Simulation summary

At the GGA-PBEsol level, NaCa₂PO in P4/mmm, no. 123 (remark: without LO-TO splitting) shows a maximum zone-center phonon frequency (no LO-TO splitting) of 492 cm^-1.

According to GGA-PBEsol, BaSrZnN₂ in I4mm, no. 107 (remark: without LO-TO splitting) has a maximum zone-center phonon frequency (no LO-TO splitting) of 658 cm^-1.

At the GGA-PBEsol level, Y₂PdAg in P4/mmm, no. 123 (+1% equibiaxial strain in (110)) (remark: without LO-TO splitting) shows a maximum zone-center phonon frequency (no LO-TO splitting) of 170 cm^-1.

According to MACE-MPA-0 (machine-learned potential), MgHf₂C in R3m, no. 160 has a B_0 of 82 GPa.

According to r²SCAN, CaPdAg₄ in F4̄3m, no. 216 has a cell volume per atom of 19.2 Å3/atom.

At the GGA-PBEsol level, MoAl₇ in P2/m, no. 10 shows a cell volume per atom of 15.7 Å3/atom.

At the LDA level, In2ZrN2 in R-3m shows a calculated E_gap of 0.28 eV.

According to r²SCAN, NiTa7 in P4/mmm has a ρ of 16.13 g/cm3, an average nearest-neighbor distance of 2.797 angstrom, an a-axis lattice constant of 4.561 angstrom, a cell parameter along the c axis of 6.561 angstrom and an average Ni-site bond length (8 nearest neighbors) of 2.784 angstrom.

At the GGA-PBEsol level, Pd in Fm-3m shows an e-ph coupling constant of 0.340 and an electron MFP at 300 K of 7.550 nm.

According to r²SCAN, CsRbMg₂As₂ in P4mm, no. 99 has an electron effective mass of 0.17 m_0.

According to HSE, LaZn₂GaGe in Imm2, no. 44 (remark: doubtful: it includes the strain energy of another functional's geometry) has an enthalpy of formation of -0.52 eV/atom.

At the r²SCAN level, CuGa₂S₃Br in Cm, no. 8 shows an average distance between Ga and its 4 nearest neighbours of 2.305 angstrom.